Simulation summary

r²SCAN run on WC-type MoC finished: Δa/a (%) per 1% ΔV/V = 0.37, per cent change in c-axis length for a unit-cell volume change of 1 per cent = 0.27
r²SCAN run on BaCuTeF (space group P4/nmm) finished: Δa/a (%) per 1% ΔV/V = 0.21, per cent change in c-axis length for a unit-cell volume change of 1 per cent = 0.57
r²SCAN run on SnP2O7 (space group P-1) finished: Δa/a (%) per 1% ΔV/V = 0.23, relative change in lattice constant b (%) for a volume expansion of 1% = 0.32, per cent change in c-axis length for a unit-cell volume change of 1 per cent = 0.39
r²SCAN+U run on BaMnP₂O₇ (space group No. 2) finished: Δa/a (%) per 1% ΔV/V = 0.06, relative change in lattice constant b (%) for a volume expansion of 1% = 0.75, per cent change in c-axis length for a unit-cell volume change of 1 per cent = 0.25
r²SCAN+U run on SrV2(P2O7)2 (space group P-1) finished: Δa/a (%) per 1% ΔV/V = 0.30, relative change in lattice constant b (%) for a volume expansion of 1% = -0.01, per cent change in c-axis length for a unit-cell volume change of 1 per cent = 0.55
r²SCAN run on Sr3CrN3 (space group P63/m) finished: Δa/a (%) per 1% ΔV/V = 0.46, per cent change in c-axis length for a unit-cell volume change of 1 per cent = 0.09
r²SCAN run on γ-TiH (space group No. 131) finished: Δa/a (%) per 1% ΔV/V = 0.37, per cent change in c-axis length for a unit-cell volume change of 1 per cent = 0.26
r²SCAN+rVV10 run on SrGa₂Se₂S₂ (space group No. 66) finished: Δa/a (%) per 1% ΔV/V = 0.18, relative change in lattice constant b (%) for a volume expansion of 1% = 0.42, per cent change in c-axis length for a unit-cell volume change of 1 per cent = 0.40
r²SCAN run on Ag₂CdSiSeS₃ (space group No. 8) finished: Δa/a (%) per 1% ΔV/V = 0.29, relative change in lattice constant b (%) for a volume expansion of 1% = 0.37, per cent change in c-axis length for a unit-cell volume change of 1 per cent = 0.35
r²SCAN+rVV10 run on Ca2GeS4 (space group Pnma) finished: Δa/a (%) per 1% ΔV/V = 0.52, relative change in lattice constant b (%) for a volume expansion of 1% = 0.28, per cent change in c-axis length for a unit-cell volume change of 1 per cent = 0.21
r²SCAN+rVV10 run on Ir(SO₄)₂ (space group No. 12) (remark: In frozen waves, with the same functional and other k-points, the mode nearest to the one at 432i cm⁻¹ lies at 364i, so that frequency is doubtful) finished: Δa/a (%) per 1% ΔV/V = 0.48, relative change in lattice constant b (%) for a volume expansion of 1% = 0.48, per cent change in c-axis length for a unit-cell volume change of 1 per cent = 0.02
r²SCAN run on florenskyite (TiFeP) finished: Δa/a (%) per 1% ΔV/V = 0.30, relative change in lattice constant b (%) for a volume expansion of 1% = 0.29, per cent change in c-axis length for a unit-cell volume change of 1 per cent = 0.41
r²SCAN+rVV10 run on ScSbTe3 (space group Pnma) finished: Δa/a (%) per 1% ΔV/V = 0.27, relative change in lattice constant b (%) for a volume expansion of 1% = 0.19, per cent change in c-axis length for a unit-cell volume change of 1 per cent = 0.54
r²SCAN+rVV10 run on MgHg₂CdTe₄ (space group No. 121) finished: Δa/a (%) per 1% ΔV/V = 0.33, per cent change in c-axis length for a unit-cell volume change of 1 per cent = 0.35
r²SCAN run on Gd2Si2O7 (space group Pnma) finished: Δa/a (%) per 1% ΔV/V = 0.43, relative change in lattice constant b (%) for a volume expansion of 1% = 0.18, per cent change in c-axis length for a unit-cell volume change of 1 per cent = 0.39
r²SCAN run on Ca₂Ti₇O₁₆ (space group No. 148) finished: Δa/a (%) per 1% ΔV/V = 0.35, per cent change in c-axis length for a unit-cell volume change of 1 per cent = 0.30
r²SCAN run on LuYO₂(O₂) (space group No. 8) finished: Δa/a (%) per 1% ΔV/V = 0.32, relative change in lattice constant b (%) for a volume expansion of 1% = 0.27, per cent change in c-axis length for a unit-cell volume change of 1 per cent = 0.40
r²SCAN run on Y2Se2S (space group Cmcm) finished: Δa/a (%) per 1% ΔV/V = 0.32, relative change in lattice constant b (%) for a volume expansion of 1% = 0.34, per cent change in c-axis length for a unit-cell volume change of 1 per cent = 0.34
r²SCAN run on D023-ZrGa₃ (space group No. 139) finished: Δa/a (%) per 1% ΔV/V = 0.32, per cent change in c-axis length for a unit-cell volume change of 1 per cent = 0.36
r²SCAN+U run on Ca2NiTeO6 (space group P21/c) finished: Δa/a (%) per 1% ΔV/V = 0.33, relative change in lattice constant b (%) for a volume expansion of 1% = 0.32, per cent change in c-axis length for a unit-cell volume change of 1 per cent = 0.36
r²SCAN run on Sr2ZnS3 (space group Pnma) finished: Δa/a (%) per 1% ΔV/V = 0.38, relative change in lattice constant b (%) for a volume expansion of 1% = 0.29, per cent change in c-axis length for a unit-cell volume change of 1 per cent = 0.34
r²SCAN+U run on Sr₂FePdO₆ (space group No. 148) finished: Δa/a (%) per 1% ΔV/V = 0.30, per cent change in c-axis length for a unit-cell volume change of 1 per cent = 0.39
r²SCAN run on Sr₂Cu(PO₄)₂ (space group No. 12) finished: Δa/a (%) per 1% ΔV/V = 0.30, relative change in lattice constant b (%) for a volume expansion of 1% = 0.21, per cent change in c-axis length for a unit-cell volume change of 1 per cent = 0.46
r²SCAN run on L10 FeNi (space group P4/mmm) finished: Δa/a (%) per 1% ΔV/V = 0.37, per cent change in c-axis length for a unit-cell volume change of 1 per cent = 0.26
r²SCAN run on ScFe₂Si₂ (space group No. 57) finished: Δa/a (%) per 1% ΔV/V = 0.34, relative change in lattice constant b (%) for a volume expansion of 1% = 0.28, per cent change in c-axis length for a unit-cell volume change of 1 per cent = 0.38
r²SCAN+rVV10 run on SnGeOF₂ (space group No. 12) finished: Δa/a (%) per 1% ΔV/V = 0.37, relative change in lattice constant b (%) for a volume expansion of 1% = 0.56, per cent change in c-axis length for a unit-cell volume change of 1 per cent = 0.06
r²SCAN run on Ba₃In₄O₉ (space group No. 155) finished: Δa/a (%) per 1% ΔV/V = 0.34, per cent change in c-axis length for a unit-cell volume change of 1 per cent = 0.33
r²SCAN+rVV10 run on La5CuBi3 (space group P63/mcm) finished: Δa/a (%) per 1% ΔV/V = 0.26, per cent change in c-axis length for a unit-cell volume change of 1 per cent = 0.48
r²SCAN run on CaRuO₄ (space group No. 141) finished: Δa/a (%) per 1% ΔV/V = 0.40, per cent change in c-axis length for a unit-cell volume change of 1 per cent = 0.21
r²SCAN run on LaPd₂Si₂ (space group No. 139) finished: Δa/a (%) per 1% ΔV/V = 0.38, per cent change in c-axis length for a unit-cell volume change of 1 per cent = 0.24
r²SCAN run on fergusonite LuNbO4 (space group C2/c) finished: Δa/a (%) per 1% ΔV/V = 0.33, relative change in lattice constant b (%) for a volume expansion of 1% = 0.45, per cent change in c-axis length for a unit-cell volume change of 1 per cent = 0.27
r²SCAN+U run on MnCrAsO6 (space group P42nm) finished: Δa/a (%) per 1% ΔV/V = 0.38, per cent change in c-axis length for a unit-cell volume change of 1 per cent = 0.24